Calculated properties

r2SCAN+rVV10 predicts that a single Co adatom on Cu(110) under 1.5% of biaxial tension (remark: this method missed its lab check on metal adatoms; one such structure, met by chance) has an adsorption energy relative to the gas-phase atom after incorporation into or restructuring of the surface of -3.861 eV. r2SCAN+rVV10 gives a single Co atom adsorbed on clean GaN(10-10) (remark: this method missed its lab check on metal adatoms; functionals disagree on its spin; one such structure, met by chance) an adsorption energy relative to the gas-phase atom after incorporation into or restructuring of the surface of -3.401 eV. r2SCAN+rVV10 gives a single Co adatom on Mo(110) with Bi in a quarter of its top layer (remark: this method missed its lab check on metal adatoms; a lower site may have been missed; functionals disagree on its spin; the added element's arrangement is assumed; one such structure, met by chance) an adsorption energy relative to the gas-phase atom after incorporation into or restructuring of the surface of -5.315 eV.